First-principles data

## Ta$_5$W$_3$ in Im-3m
r²SCAN+D3(BJ)-ATM+SOC results
remark: doubtful
mixing energy relative to W and Ta in the Im-3m structure: -66.41 meV per atom